Computed values

Task: estimate the DFT (r2SCAN) result for LaKTe2 [R-3m, rhombohedral].
Answer: formation energy -1.77 eV/atom